Within rev-vdW-DF2, the surface reaction Pt(CH$_{3}$)$_{2}$(CO)$_{2}$(ads) + H(ads) → Pt(CH$_{3}$)(CO)$_{2}$(ads) + CH$_{4}$(ads) on Pt(111) is found to have a Pt-C distance in the transition state (breaking bond) of 2.30 Å, a C-H distance in the transition state (forming bond) of 1.54 Å, a magnitude of the transition state's imaginary frequency (rigid slab) of 1149 cm-1, a net Bader charge on the adsorbate in the transition state of 0.12 e and a zero-point correction to the forward barrier of -0.02 eV.